First-principles data

ScIrRh$_6$ (Fm$\bar{3}$m) / PBEsol+DMFT / largest lasting moment of a d shell in the paramagnet 0.094 μB / largest instantaneous moment of a d shell 1.272 μB / mass enhancement of the quasiparticles 1.160
Ta$_4$ZrVN$_6$ (P$\bar{6}$), with the lattice vectors of Ta$_4$NbVN$_6$ / PBEsol+DMFT / largest lasting moment of a d shell in the paramagnet 0.000 μB / largest instantaneous moment of a d shell 1.673 μB / mass enhancement of the quasiparticles 1.053